First-principles data

[rev-vdW-DF2] Sc-Ni-Cu compound Sc2Ni5Cu5 (Pmmm), Ti(Sc) center (next to 10 Cu and 8 Ni), 1 of 4 replaced: mean density of states in a window of roughly ±0.4 eV centred on E_F = 0.819 states/eV per atom
[HISS] zirconium molybdenum nitride (ZrMoN2) (P31m), (10-10)-oriented surface, 15.1 Å thick layer: electron affinity χ = 3.12 eV
[MACE-MPA-0 (machine-learned potential)] yttrium scandium indium nitride (YScInN3) (Imm2), Sc(Y)^0 center, 30-atom simulation cell, with respect to the elemental phases: formation energy = -0.41 eV
[AM05] In3B3P5As (P3m1), Si(B) center (next to 3 As and 1 P), 1 of 9 replaced (remark: doubtful: it includes the strain energy of another functional's geometry): substitution energy E_sub = -0.39 eV
[DFT-PBEsol] Cd4Zn4Se7Te (Pm), neutral Te-on-Cd antisite (site 2 of 4), 32-atom cell, from the pure elements: formation energy = 2.66 eV
[DFT-PBEsol] ZnPS3, neutral P vacancy in a sheet, 30-atom cell: total magnetic moment per cell = 1 Bohr magnetons, highest spin moment of any atom = 0.168 Bohr magnetons
[PET-OMAD-S (machine-learned potential)] V-Mo compound VMo (Fd-3m), (110)-oriented surface, 8.6 Å thick layer: surface energy σ = 2.90 J/m²
[DFT-HSE06] barium gold aluminum germanide (Ba2Au4AlGe3) (P-4m2): mean density of states in a window of roughly ±0.4 eV centred on E_F = 0.370 states/eV per atom, Hill-averaged shear modulus G_H = 35.46 GPa, Hill-averaged Young's modulus = 91.02 GPa, elastic tensor component C11 = 124.3 GPa, elastic tensor component C12 = 30.01 GPa, elastic tensor component C13 = 54.72 GPa
[DFT-r2SCAN] magnesium cadmium zinc sulfide (Mg3Cd2Zn3S8) (Pm), Ga(Mg) center (site 3 of 3), 1 of 6 replaced (remark: doubtful: the moment doesn't fit the electron count, so bands are partly filled on this k-mesh): total magnetic moment per cell = 0.703 Bohr magnetons, highest spin moment of any atom = 0.181 Bohr magnetons
[rMS-RPBEl] copper indium oxide (Cu6InO8) (Fm-3m): mean density of states in a window of roughly ±0.4 eV centred on E_F = 0.428 states/eV per atom
[r2SCAN+D3(BJ)] indium gallium phosphide (InGa2P3) (C2/m): calculated minimum direct band gap = 1.141 eV
[DFT-PBEsol] La3Pt4Ge2 (C2/m): formation energy from the elements = -1.03 eV/atom